DFT results

* monoclinic yttrium niobate in #12: HSE06 (remark: doubtful: it includes the strain energy of another functional's geometry) formation energy -3.2 eV/atom
* monoclinic TaLaSr2O6 in #12: WC (remark: doubtful: it includes the strain energy of another functional's geometry) formation energy -3.1 eV/atom
* orthorhombic Ga3Sc2N5 in #44: PET-OMat-S (machine-learned potential) formation energy -0.9 eV/atom
* monoclinic Au2K3CsSb2 in #6: PBEsol formation energy -0.5 eV/atom